| Crystal | Symmetry | Functional | Remark | Mixing enthalpy with respect to P4mm Ag$_4$SnSb and P4mm Au$_4$SnSb [meV/atom] |
|---|---|---|---|---|
| Ag$_2$Au$_2$SnSb | P4mm, #99 | DFT-PBEsol | doubtful: the cell and its end members may not have kept one structure | -52.42 |